{"compound": "bilayer of GaSe-type GaInS2 (S-Ga-In-S from the bottom) on ZrS2 in AbC BccB stacking", "system": "anion positions in capital letters, lowest plane first, strained to remove the lattice mismatch", "method": "optB86b-vdW", "remark": "not checked against measurements", "calculated band gap [eV]": 0.91}
{"compound": "decomposition of AlH(CH3)2* to AlH(CH3)* + CH3* on Cl-covered Al/Ir-terminated IrAl(110) at 7.8 Cl/nm²", "system": "1.02 nm² surface supercell", "method": "optB88-vdW//rev-vdW-DF2", "remark": "the same calculation in rev-vdW-DF2 missed its lab check on clean surfaces' barriers; an adsorbed state may be short-lived; it may split as it lands; the saddle has no imaginary mode on a rigid slab; the surface itself rearranges; the layer rearranges into a higher form than its reference, and a lower one may exist; the barrier may be too low, as DFT didn't follow the whole path", "activation barrier from the adsorbed reactant [eV]": 0.79}
{"compound": "glassy InGaZnO4", "system": "O atom (bonded to 2 Ga and 1 Zn; 3.09 Å from the defect) at an O vacancy with one H 2.2 Å away (charge -1; as H on metal; the missing O was bonded to 1 Ga and 2 Zn; the metals nearest to the vacant site are Zn at 1.6 Å, Ga at 1.7 Å, Zn at 1.7 Å, Zn at 2.7 Å and Zn at 3.3 Å)", "method": "LAK on r²SCAN geometries", "remark": "such values missed their lab check; a learned potential made the glass; it may ionize in a larger cell; metals trap two of the electrons, and in HSE06 such forms are almost never as stable as charge +1", "quadrupole coupling C_Q of ¹⁷O [MHz]": 3.92}
{"compound": "IrSi", "space_group": "No. 62", "system": "vacancy-mediated Fe diffusion, Ir-substitutional, in a pair with V_Ir, axes chosen so that c > a > b", "method": "PBEsol on r²SCAN geometries", "remark": "not checked against measurements", "solute-vacancy binding energy (positive if they attract) [eV]": 0.01}